formula & case & theory & remark & result \\
\hline
formation of Co(SiH$_3$)$_2$Cl$_2$ from CoCl$_2$ and Si$_2$H$_6$ by gas-phase oxidative addition & - & ωB97M-V on a saddle from the learned potential OrbMol-v2 & not checked against measurements; DFT didn't confirm this saddle & transition-state electronic energy relative to the separated reactants (doublet path, step 2 of 2) 57.2 kJ/mol \\
the gas-phase ligand exchange Ru(acac)2(CO)2 + AlH3 → RuH(acac)(CO)2 + AlH2(acac) & acac: acetylacetonate & r²SCAN-D4 on a saddle from the learned potential OrbMol-v2 & not checked against measurements; DFT didn't confirm this saddle & zero-point-exclusive TS energy relative to the reactants at infinite separation (S = 0 path, elementary step 2 of 2) -174.3 kJ/mol \\
abstraction reaction SiHCl$_3$ + F → SiCl$_3$ + HF in the gas phase & - & ωB97M-V on a saddle from the learned potential OrbMol-v2 & not checked against measurements; DFT didn't confirm this saddle & electronic energy of the doublet transition state relative to the separated reactants -2.4 kJ/mol \\
gas-phase abstraction Rh(MeCp)(chd) + OH → Rh(cyclo[C(CH2)CHCHCHCH])(chd) + H2O & chd: 1,3-cyclohexadiene & r²SCAN-D4 on a saddle from the learned potential OrbMol-v2 & not checked against measurements; DFT didn't confirm this saddle & electronic energy of the doublet transition state relative to the separated reactants -24.1 kJ/mol \\
gas-phase conversion of RuH$_2$Cl$_2$ to RuH$_3$Cl via protonolysis by H$_2$ with release of HCl & - & ωB97M-V on a saddle from the learned potential OrbMol-v2 & not checked against measurements; DFT didn't confirm this saddle & relative electronic energy of the TS, triplet path, referenced to infinitely separated reactants 173.0 kJ/mol \\
gas-phase abstraction from ScBr$_3$ by SiCl$_3$ to form ScBr$_2$ and SiBrCl$_3$ & - & PBE0-D3(BJ) on a saddle from the learned potential OrbMol-v2 & not checked against measurements; DFT didn't confirm this saddle & electronic energy of the doublet transition state relative to the separated reactants -46.4 kJ/mol \\
gas-phase conversion of Rh(NH$_2$)$_3$F$_3$ to Rh(NH$_2$)$_4$F$_2$ via protonolysis by NH$_3$ with release of HF & - & ωB97M-V on a saddle from the learned potential OrbMol-v2 & not checked against measurements; DFT didn't confirm this saddle; spin-contaminated & electronic energy of the doublet transition state relative to the separated reactants 89.0 kJ/mol \\
gas-phase ligand exchange MgCp2 + Al(CH3)3 → Mg(CH3)Cp + Al(CH3)2Cp & - & PW6B95-D3(BJ) on a saddle from the learned potential OrbMol-v2 & not checked against measurements; DFT didn't confirm this saddle & zero-point-exclusive TS energy relative to the reactants at infinite separation (S = 0 path, elementary step 1 of 2) -29.2 kJ/mol \\
the gas-phase oxidative addition Pt(CH3)2(CO) + Cl2 → Pt(CH3)2Cl2(CO) & - & r²SCAN-D4 on a saddle from the learned potential OrbMol-v2 & not checked against measurements; DFT didn't confirm this saddle & E$_{el}$(TS) − ΣE_el(isolated reactants) for the singlet path -11.0 kJ/mol \\
the gas-phase insertion B(CH3)3 + SiF2 → CH3B(CH3)SiF2CH3 & - & PBE0-D3(BJ) on a saddle from the learned potential OrbMol-v2 & not checked against measurements; DFT didn't confirm this saddle & E$_{el}$(TS) − ΣE_el(isolated reactants) for the singlet path -25.5 kJ/mol \\
the gas-phase oxidative addition Ru(C6H6) + HF → RuH(C6H6)F & - & r²SCAN-D4 on a saddle from the learned potential OrbMol-v2 & not checked against measurements; DFT didn't confirm this saddle & E$_{el}$(TS) − ΣE_el(isolated reactants) for the singlet path 22.9 kJ/mol \\
ligand redistribution Ta(CH$_3$)$_3$Cl$_2$(g) + Zn(C$_2$H$_5$)$_2$(g) → Ta(C$_2$H$_5$)(CH$_3$)$_2$Cl$_2$(g) + Zn(C$_2$H$_5$)(CH$_3$)(g) & - & PW6B95-D3(BJ) on a saddle from the learned potential OrbMol-v2 & not checked against measurements; DFT didn't confirm this saddle & zero-point-exclusive TS energy relative to the reactants at infinite separation (S = 0 path, elementary step 1 of 2) 20.1 kJ/mol \\